Simulation summary

* trigonal Al<sub>4</sub>AsN<sub>2</sub>Sb (P3m1, trigonal), external pressure of 10 GPa: r2SCAN cell length a 3.081 angstrom, c 14.13 angstrom, ρ 4.753 g cm⁻³, mean nearest-neighbour distance 2.116 angstrom